DFT results

Compound & System & Theory & Remark & Core-level Ru 3d5/2 binding energy (from the Fermi level, calibrated to one measured line) [eV] & Core-level Ru 3d5/2 binding-energy shift (relative to the substrate's own line) [eV] \\
\hline
bare Ru(0001) & surface Ru atom (bonded to H and 9 Ru; level with the adsorbate-free surface's top heavy atom; one of 2 alike) beside the adsorbed product of the step Ru(EtCp)2 → C14H17Ru* + H* (Ru(EtCp)2 dissociates at a C-H bond of an ethyl's CH3), coverage 0.99 per nm² & RPBE ΔSCF on r2SCAN+rVV10 geometries & its lab check passed, but had no case like this; the product may have lower forms & 279.66 & -0.34 \\